Q: What does PET-OMat-S (machine-learned potential) give for a Pt substitutional on Pd (Pt_Pd) in FeSi-type PdAl (1 of 16 replaced)?
A: The substitutional energy is -0.37 eV.

Q: What does r²SCAN+SOC give for the (101) facet of AgAl8 intermetallic [I4/mmm] (d_slab = 10.9 Å)?
A: The density of states within about 0.2 eV of the Fermi energy is 0.437 states/eV per atom.

Q: What does DFT-HSE06 give for the (010) surface of In4GaPSb4 [Cm] (6.7 Å film)?
A: The theoretical smallest direct gap is 1.127 eV.

Task: estimate the DFT-r2SCAN result for the (110) facet of Sr3Cu4Al2 intermetallic [C2/m] (d_slab = 8.0 Å).
Answer: mean nearest-neighbour (NN) spacing 2.668 Å, slab thickness between the outermost nuclei 7.298 Å and minimum interatomic distance 2.409 Å

Q: What does DFT-r2SCAN give for the (100) facet of MoRuGe4 (molybdenum ruthenium germanide) [P21/m] (d_slab = 18.9 Å)?
A: The WF is 4.66 eV.

Task: estimate the MS1 result for MnFe3Co3 [Fmm2] (remark: doubtful: it includes the strain energy of another functional's geometry).
Answer: formation energy per atom -0.08 eV atom⁻¹

Task: estimate the DFT (LDA) result for the Ge3C2 (110) surface [Imm2] (d_slab = 11.4 Å) (remark: doubtful: it includes the strain energy of another functional's geometry).
Answer: surface formation energy 1.86 J m-2

Q: What does HSE06+D3(BJ) give for an As substitutional on S (As_S) (site 1 of 2) in rhombohedral MoS2 (dopant: As, 5.56%)?
A: The theoretical largest energy gap near the Fermi level is 0.877 eV and the theoretical HOMO-LUMO gap is 0.000 eV.

Q: What does PET-OMat-S (machine-learned potential) give for a neutral vacant Cs site (Va_Cs) in Cs2KCrBr6 (cesium potassium chromium bromide) [Fm-3m] (vs. pure elements, 30 atoms/cell)?
A: The E_f is 4.05 eV.

Q: What does HSE03 give for an Au substitutional on Ag (Au_Ag) (site 3 of 3) in AgAl intermetallic [P3m1] (dopant: Au, 8.33%)?
A: The density of states within about 0.4 eV of the Fermi energy is 0.252 states/eV per atom.

Q: What does DFT-HSE06 give for the (100) facet of CaPdAuGa2 intermetallic [P4/nmm] (d_slab = 4.2 Å) (remark: doubtful)?
A: The WF is 3.60 eV.

Q: What does PET-OMat-S (machine-learned potential) give for TaMoSi (tantalum molybdenum silicide) [Ima2]?
A: The bulk modulus is 226 GPa.

Q: What does DFT-HSE06 give for an In substitutional on Cu (In_Cu) in chalcopyrite-type CuPN2 (dopant: In, 25%)?
A: The lattice parameter a is 4.757 Å, the c is 7.489 Å, the average distance from the dopant site to its 4 nearest neighbors is 2.433 Å and the ΔV_atom/V_atom is 10.63 %.

Q: What does MS-PBEl give for the (110) surface of MnFeAs [F-43m] (9.6 Å film) (remark: doubtful: it includes the strain energy of another functional's geometry)?
A: The surface formation energy is 1.62 J m-2.

Task: estimate the DFT-PBEsol result for a neutral vacant Y site (Va_Y) in YFeGe2 (yttrium iron germanide) [R-3m] (supercell of 32 atoms) (remark: not the ground state; doubtful).
Answer: density of states within about 0.4 eV of the Fermi energy 0.725 states/eV per atom, spin polarization around the Fermi energy -5.27 %, total spin moment m_s of the cell 1.502 μ_B and largest local spin magnetic moment μ_spin 1.720 μ_B

Task: estimate the DFT-r2SCAN result for GaAl2Sb3 (gallium aluminum antimonide) [Cc].
Answer: lattice parameter a 7.550 Å, cell length b 13.08 Å and c 7.541 Å